Crystal	System	Method	Remark	Result
methylated amorphous SiO2 (a model of SiOCH), with 2.8 Si-CH3 and 1.4 OH per nm²	reaction O-H* + Si(NCO)4 → O-Si(NCO)3* + HNCO, 1.45 nm² cell	ωB97M-V//r2SCAN+rVV10	r2SCAN+rVV10 missed its lab check on barriers; one patch of a glass that a learned potential made; the slab may have a lower form	activation barrier (from the adsorbed state) 1.58 eV; transition-state energy (relative to the separated reactants) 0.60 eV
TiN(100) (clean surface)	reaction Mo(CO)6 → Mo(CO)5* + CO* at a full inhibitor layer of butylphosphonic acid (bound by BuPO3H2 → PC4H10O3* + ½ H2; 5.6 per nm²), less one molecule per cell,, 1.78 nm² periodic slab model	rev-vdW-DF2//r2SCAN+rVV10	not checked against measurements; a surface atom is drawn up, over an unknown barrier; from a constrained structure, not a true saddle; its electronic state is in doubt	activation barrier (from the adsorbed state) 6.30 eV